Calculated properties

polar Pca2₁ HfO₂ containing Y on 6.25% of cation sites together with compensating O-site vacancies on 1.56% of O sites, (001) film at +1% biaxial strain, one quasi-random Hf30Y2O63 cell, uniform polarization reversal with oxygen crossing the cation planes, through Pbcm
functional: HSE06 on r²SCAN+rVV10 geometries
calculated bandgap (at the transition state): 4.82 eV

reactant complex of the gas-phase protolysis Si(CH3)2(N(CH3)2)(OCH3) + CH3OH → Si(CH3)(N(CH3)2)(OCH3)2 + CH4, singlet
functional: ωB97X-D3(BJ)
d(H–C) for the bond formed by the reaction: 3.00 Å
H-C Mayer bond order (bond formed by the reaction): 0.00

amorphous H₁₂Si₁₀₈ (a-Si:H, 10 at.% H), reaction Si-H + H2S → Si-SH + H2 of one molecule with one Si-H bond, at one 1.5 Å bond picked for a low transition state, with the attacked Si bonded to 1 H and 3 Si, and the leaving H to 1 Si
functional: r²SCAN on r²SCAN+rVV10 geometries
remark: barely checked against measurements; a learned potential made the glass; other bonds change too; probably about 0.2 eV too low, to judge by coupled cluster on molecules; the highest of 3 saddles; includes the molecule's move from another atom, where it may react more easily; a higher saddle may lie on the way; the gap nearly closes, so one determinant may be unreliable
energy barrier relative to the most stable pre-reaction complex at the bond: 1.19 eV

wurtzite GaN, germanium–vacancy defect pair (Ge_Ga–Va_N), charge +1, spin 1/2, about C3v symmetry, nucleus: Ge with 3 N at 1.92 Å, part of the defect and with the most spin
functional: DD-PBE0 on HSE06 geometries
remark: the isotropic part lacks core polarization
isotropic component of the germanium-73 hyperfine tensor: -422 MHz
anisotropic ⁷³Ge hyperfine coupling constant b (A∥ = a + 2b): -13.3 MHz

amorphous InZnO_x (In/Zn = 2/1), O atom (bonded to 3 In and 1 Zn; 3.91 Å from the defect) at an O vacancy (charge +2; the missing O was bonded to 1 In and 3 Zn; nearest metals Zn at 1.9 Å, Zn at 2.3 Å, Zn at 2.4 Å, In at 2.5 Å and In at 3.3 Å)
functional: r2SCAN
remark: such values missed their lab check; a learned potential made the glass
electric quadrupole coupling constant C_Q of the O-17 nucleus: -2.18 MHz
asymmetry parameter η of the electric field gradient tensor: 0.47

body-centered cubic Nb, Va_Nb-mediated Ta_Nb diffusion, path: the lowest for long-range travel
functional: r2SCAN
remark: an unconfirmed saddle; the same calculation in PBEsol missed its lab check
migration volume (positive if pressure raises the barrier): -0.5 Å^3
strain derivative of the migration barrier for biaxial strain in the (110) plane (tensile positive), minimum over orientations: -85 meV/%
maximum ∂E_m/∂ε_biax over orientations, (110) plane, tensile strain positive: 91 meV/%
strain sensitivity of the diffusion (migration) barrier, ∂E_m/∂ε, uniaxial stress along [100], tension positive: 2 meV/%

HfZrO4 (Cmmm), Ce on Hf's site
functional: HSE06
remark: not checked against measurements
luminescence band width at room temperature for capture of a hole by the defect with charge -1: 0.74 eV

4H-SiC (P63mc), interstitial Ni, 4H polytype, charge +1, 1 unpaired electron
functional: PBEsol
remark: rough, as its electronic state depends on the k-points; sensitive to a small gap between the defect's levels
Ni–C stretching force constant for the nearest C atom: 12.1 eV/Å²
Ni–C stretching force constant for the 2nd nearest C atom: 9.2 eV/Å²
spring constant for stretching between nickel and the 3rd closest carbon atom: 8.0 eV/Å²
k_stretch(Ni–C) for the 4th nearest C: 6.8 eV/Å²
Ni–Si stretching force constant for the nearest Si atom: 6.4 eV/Å²
Ni–Si stretching force constant for the 2nd nearest Si atom: 6.1 eV/Å²